DFT results

Task: estimate the LAK result for I substituting for Se (3-fold site) in a sheet of Bi2Sb2Se3Te3 (1 in 6) (remark: doubtful: it includes the strain energy of another functional's geometry).
Answer: ΔE_sub -0.1 eV

Task: estimate the r2SCAN+SOC result for a Bi_{As} center (8-fold site) in tungsten diarsenide (space group C2/m, #12) (1 in 24) (remark: doubtful: it includes the strain energy of another functional's geometry).
Answer: ΔE_sub 1.8 eV

Task: estimate the HSE06 hybrid DFT result for a vanadium-on-niobium substitution in Mo5Nb4 (space group I4/mmm, #139) (1 in 12).
Answer: ΔE_sub 0.1 eV

Q: What does HSE06 hybrid DFT give for a P_{O} center (next to 2 Ru and 1 W) in WRuO5 (space group Amm2, #38) (1 in 20)?
A: The ΔE_sub is 3.9 eV.

Q: What does DFT (PBEsol) give for a Bi_{Cu} center in CuBa2O3 (space group Immm, #71) (1 in 5)?
A: The ΔE_sub is 0.3 eV.

Q: What does DFT (PBEsol) give for a Mo_{Au} center in Au2Nb3 (space group I4/mmm, #139) (1 in 10)?
A: The ΔE_sub is 1.4 eV.

Q: What does DFT (PBEsol) give for a Rh_{Ge} center in stannite ZnCu2GeTe4 (1 in 5) (remark: doubtful)?
A: The ΔE_sub is 0.9 eV.

Task: estimate the HSE06 hybrid DFT result for a Ge_{In} center in InPtCoHf (space group R3m, #160) (1 in 8) (remark: doubtful: it includes the strain energy of another functional's geometry).
Answer: ΔE_sub 0.4 eV

Q: What does optB88-vdW give for O substituting for N in Ga4NAs2Sb (space group I-4) (1 in 4) (remark: doubtful: it includes the strain energy of another functional's geometry)?
A: The ΔE_sub is -1.7 eV.

Task: estimate the r2SCAN+SOC result for a Se_{Te} center (3-fold site) in AuScBaTe3 (space group Cmcm, #63) (1 in 18) (remark: doubtful: it includes the strain energy of another functional's geometry).
Answer: ΔE_sub -0.5 eV

Q: What does r2SCAN+D3(BJ) give for Sb substituting for S (site 3 of 3) in HfS3 (space group P21/m) (1 in 24)?
A: The ΔE_sub is 4.0 eV.

Q: What does DFT (PBEsol) give for an Au_{Al} center (site 1 of 2) in D022 titanium trialuminide (space group I4/mmm, #139) (1 in 27)?
A: The ΔE_sub is 0.6 eV.

Task: estimate the r2SCAN meta-GGA result for Sn substituting for Ge in La3Al4Ge2 (space group C2/m) (1 in 6).
Answer: ΔE_sub 0.3 eV

Q: What does r2SCAN meta-GGA give for Zn substituting for Al (next to 1 As and 3 P) in Ga3Al3P5As (space group P2) (1 in 6)?
A: The ΔE_sub is 1.5 eV.

Task: estimate the r2SCAN meta-GGA result for a Zr_{W} center in hexagonal tungsten carbide (1 in 18).
Answer: ΔE_sub 1.1 eV

Task: estimate the DFT (PBEsol) result for a Ru_{Ir} center (site 2 of 3) in Ir5La2B4 (space group Fmmm, #69) (1 in 15).
Answer: ΔE_sub 0.0 eV